Pt2CuAl2 (P3m1) by PET-OMat-S (machine-learned potential) (remark: without LO-TO splitting) => ω_max(Γ) 337 1/cm